First-principles data

According to HSEsol, 3R-tungsten disulfide (space group R3m, rhombohedral) (at p = 1 GPa) has a calculated minimum direct band gap of 2.348 eV. Measurements on WS2 (3R, R3m) at ambient pressure find a smallest direct gap of 2.06 eV (77 K, A exciton transition energy, exciton binding not added).
At the evGW@r2SCAN level, trigonal ScNaTe2 (space group P-3m1, trigonal) shows a calculated minimum direct band gap of 3.148 eV.
At the DFT-HSE06 level, orthorhombic GeSi5 (space group Imm2, orthorhombic) (uniaxially strained by +1% along [001]) shows a calculated minimum direct band gap of 1.701 eV.
According to DFT-HSE06, Al2AsSb (space group P3m1) (+1% biaxial strain in the (0001) plane) has a calculated minimum direct band gap of 0.886 eV.